First-principles data

HSE06 + spin-orbit coupling predicts that InP/AlAs0.5625Sb0.4375 on InP(110) has a conduction band offset ΔE_c (positive if lower in InP) of 0.568 eV, a valence band offset ΔE_v (positive if lower in AlAs0.5625Sb0.4375) of -0.388 eV, a calculated E_g(InP) of 1.384 eV and a calculated E_g(AlAs0.5625Sb0.4375) of 1.565 eV.